When a neutral silver-on-copper antisite defect (AgCu) (next to 2 Ag, 6 Cu and 4 Pd) in Pd2AgCu5 (I4/mmm) (32 atoms per supercell, pure elements as reference) is calculated with r²SCAN, the formation enthalpy is 0.3 eV.
When the neutral oxygen interstitial (O_{i}) in ScHf3N2 (P-3m1) (36 atoms per supercell, pure elements as reference) is calculated with HSE (remark: doubtful: it includes the strain energy of another functional's geometry), the formation enthalpy is -5.0 eV.
When a neutral germanium vacancy defect (VGe) (3-fold site) in a sheet of Ge2O3 (supercell of 30 atoms, under germanium-rich conditions) is calculated with r²SCAN, the formation enthalpy is 3.5 eV.
We ran r2SCAN+SOC on a neutral magnesium-on-germanium antisite defect (MgGe) in Sr2Mg2SiGe (P4mm) (24 atoms per supercell, pure elements as reference) and found that its formation enthalpy is 2.9 eV.
When a neutral calcium vacancy defect (VCa) in SrCaCu2P2 (P-3m1) (24 atoms per supercell, pure elements as reference) is calculated with PET-OMat-S (machine-learned potential), the formation enthalpy is 3.5 eV.
When a neutral H interstitial in Nb14WZn (P4/mmm) (32-atom cell, from the pure elements) is calculated with vdW-DF3-opt1 (remark: doubtful: it includes the strain energy of another functional's geometry), the formation enthalpy is -0.5 eV.
When a neutral aluminum vacancy defect (VAl) (site 6 of 9) in PtNiAl3 (P3m1) (45 atoms per supercell, pure elements as reference) is calculated with GGA-PBEsol, the formation enthalpy is 2.8 eV.
We ran SG4 on a neutral Sb-on-Ga antisite (site 4 of 4) in In4Ga4As3Sb5 (P1) (32-atom cell, from the pure elements) (remark: doubtful: it includes the strain energy of another functional's geometry) and found that its formation enthalpy is 1.4 eV.
We ran r2SCAN+D3(BJ) on a neutral nitrogen vacancy defect (VN) (site 5 of 7) in Ga4Al3N7 (Cm) (28 atoms per supercell, pure elements as reference) and found that its formation enthalpy is 4.7 eV.
When the neutral krypton interstitial (Kr_{i}) in Sr2FeO3 (Immm) (30 atoms per supercell, pure elements as reference) is calculated with r²SCAN (remark: doubtful), the formation enthalpy is 5.2 eV.
We ran r2SCAN+SOC on a neutral yttrium vacancy defect (VY) in Y3O (P6_322) (supercell of 24 atoms, under yttrium-rich conditions) and found that its formation enthalpy is 2.0 eV.
We ran r²SCAN on the neutral calcium self-interstitial (Ca_{i}) in CaCoGa4 (P2_1/m) (24 atoms per supercell, pure elements as reference) (remark: doubtful) and found that its formation enthalpy is 1.3 eV.
We ran optB88-vdW on a neutral Ru-on-Se antisite (site 1 of 4) in Ta3RuSe8 (Cm) (24-atom cell, from the pure elements) (remark: doubtful: it includes the strain energy of another functional's geometry) and found that its formation enthalpy is 3.8 eV.
When a neutral Pb vacancy in rock-salt PbTe (Fm-3m) (32-atom cell, Te-rich) is calculated with r²SCAN (remark: doubtful), the formation enthalpy is 1.4 eV.
We ran rVV10 on the neutral selenium self-interstitial (Se_{i}) in HfZr3S6Se2 (P1) (24 atoms per supercell, pure elements as reference) (remark: doubtful: it relaxed to a cell whose proportions differ from the given one's by over 8%) and found that its formation enthalpy is 1.7 eV.
When a neutral rhodium vacancy defect (VRh) (4-fold site) in Y2Rh3GaGe4 (P-4m2) (30 atoms per supercell, pure elements as reference) is calculated with r²SCAN, the formation enthalpy is 1.4 eV.